DFT results

With r2SCAN shifted to the HSE06 gap, we obtain for tetragonal MgIn2F4 (I4/mmm) a refractive index at long wavelengths of 2.01, an electronic permittivity of 4.04, a refractive index at 589 nm of 2.14, a birefringence at long wavelengths of 0.049, a birefringence at 589 nm of 0.069 and a Abbe number of 9.9.

Calculations on orthorhombic YBiSn2O7 (Imma) with r2SCAN shifted to the HSE06 gap with spin–orbit coupling yield a refractive index at long wavelengths of 2.14, an electronic permittivity of 4.60, a refractive index at 589 nm of 2.21, a birefringence at long wavelengths of 0.021, a birefringence at 589 nm of 0.027 and a Abbe number of 22.